Compound; Case; Method; Remark; Result
H-covered Si(100)-(2×1) at 1 ML (one H per dimer atom); reaction Si-H* + Ni(acac)2 → Si-Ni(acac)* + Hacac (ligand exchange on a hydrogen-ended surface), slab model with a 1.18 nm² lateral cell; transition-state theory on rev-vdW-DF2//r2SCAN+rVV10; "not checked against measurements; a structure isn't fully relaxed; crowded by its periodic images; the products lie above the transition state"; "log₁₀ of the first-order rate constant for reaction from the adsorbed state, in s⁻¹, at 100 °C -0.6; log₁₀ of the first-order rate constant for reaction from the adsorbed state, in s⁻¹, at 200 °C 2.3; log₁₀ of the first-order rate constant for reaction from the adsorbed state, in s⁻¹, at 300 °C 4.1; log₁₀ of the first-order rate constant for reaction from the adsorbed state, in s⁻¹, at 400 °C 5.4"
AlN(10-10) with coadsorbed NH2 (one on each surface Al) and H (one on each surface N); etch step *Al + *NH2 + HCl(g) + H2O(g) → *Al-Cl + H2O(g) + NH3(g) (HCl turning NH2 into NH3, with H2O as the proton's relay), simulation box with 0.93 nm² in-plane area; transition-state theory on rev-vdW-DF2//r2SCAN+rVV10; "not checked against measurements; a higher saddle may lie on the way; the products lie above the transition state; the saddle covers only a later part of the step"; "common logarithm of the barrier-crossing rate coefficient in s⁻¹ from the beginning of the reaction path at 25 °C -8.6; common logarithm of the barrier-crossing rate coefficient in s⁻¹ from the beginning of the reaction path at 250 °C 0.7; common logarithm of the barrier-crossing rate coefficient in s⁻¹ from the beginning of the reaction path at 600 °C 5.7"
(111) surface of germanium with every outermost atom terminated by a single hydrogen atom; etch step (*Ge)GeH2Cl + HF(g) + H2O(g) → *GeH + GeH2ClF(g) + H2O(g) (HF breaking the last Ge-Ge back bond, with H2O as the proton's relay), simulation box with 1.25 nm² in-plane area; transition-state theory on rev-vdW-DF2//r2SCAN+rVV10; "r2SCAN+rVV10 missed its lab check on barriers; a barrierless path may exist"; "base-10 logarithm of the first-order rate constant in s⁻¹ for reaction of the adsorbed reactant at 25 °C -13.3; base-10 logarithm of the first-order rate constant in s⁻¹ for reaction of the adsorbed reactant at 250 °C -3.1; base-10 logarithm of the first-order rate constant in s⁻¹ for reaction of the adsorbed reactant at 600 °C 2.3"
amorphous SiO2 surface bearing 4.1 OH groups per nm²; "reaction O-H* + O-SiF3* → (O)2SiF2* + HF (later ligand exchange; following O-H* + SiF4 → O-SiF3* + HF; the grafted Si is bonded to one O of the surface), slab model with a 1.45 nm² lateral cell"; transition-state theory on r2SCAN+rVV10; "this method missed its lab check on barriers; a higher saddle may lie on the way; one patch of a glass that a learned potential made"; "lg(k/s⁻¹) at 100 °C 0.0; lg(k/s⁻¹) at 200 °C 2.3; lg(k/s⁻¹) at 300 °C 3.8; lg(k/s⁻¹) at 400 °C 4.8"
otherwise clean Si(111)-2×2 with adatoms; reaction F* + H* → HF(g) (recombinative desorption) at an adatom and the nearest rest atom (Ge-F and Ge-H), 1.54 nm² cell; transition-state theory on RPBE//r2SCAN+rVV10; r2SCAN+rVV10 missed its lab check on barriers; "lg(k/s⁻¹) at 400 °C 0.1; lg(k/s⁻¹) at 600 °C 3.1; lg(k/s⁻¹) at 800 °C 5.1; lg(k/s⁻¹) at 1000 °C 6.4"
hydroxylated α-phase Al2O3(0001) at 15.3 bridging OH per nm²; reaction O-H* + Si(OMe)4 → O-Si(OMe)3* + MeOH (first ligand exchange), simulation box cross-sectional area: 1.37 nm2; transition-state theory on HSE06-D3(BJ)//r2SCAN+rVV10; r2SCAN+rVV10 missed its lab check on barriers; "log10 of the first-order rate constant in s⁻¹ for barrier crossing from the adsorbed state at 100 °C 3.6; log10 of the first-order rate constant in s⁻¹ for barrier crossing from the adsorbed state at 200 °C 5.5; log10 of the first-order rate constant in s⁻¹ for barrier crossing from the adsorbed state at 300 °C 6.7; log10 of the first-order rate constant in s⁻¹ for barrier crossing from the adsorbed state at 400 °C 7.5"
β-phase Si3N4(0001) at coverages of 6.0 NH2 nm⁻² and 6.0 NH nm⁻²; "reaction N-H* + N-Ta(NMe2)4* → (N)2Ta(NMe2)3* + HNMe2 (later ligand exchange; following N-H* + Ta(NMe2)5 → N-Ta(NMe2)4* + HNMe2; the grafted Ta is bonded to one NH of the surface), simulation box cross-sectional area: 1.50 nm2"; transition-state theory on HSE06-D3(BJ)//r2SCAN+rVV10; "r2SCAN+rVV10 missed its lab check on barriers; may be largely strain"; "log₁₀[k(100 °C)/s⁻¹] for the barrier-crossing step -7.1; log₁₀[k(200 °C)/s⁻¹] for the barrier-crossing step -2.9; log₁₀[k(300 °C)/s⁻¹] for the barrier-crossing step -0.2; log₁₀[k(400 °C)/s⁻¹] for the barrier-crossing step 1.8"